r²SCAN+rVV10 predicts that an isolated Zn atom on bare Si(100) with tilted surface dimers in p(2×2) order (unreacted adsorbed state) (remark: this method missed its lab check) has an adatom adsorption energy vs. free atom, sign chosen so that positive means bound of 1.51 eV.